Task: estimate the r2SCAN+rVV10 result for a single Cu adatom at an Al-substituted B-type step of Cu(111), with every second edge atom replaced by Al (remark: this method missed its lab check on metal adatoms; the added element's arrangement is assumed).
Answer: ΔE_ads at the bottom of the step, from the free atom (negative for exothermic adsorption) -3.848 eV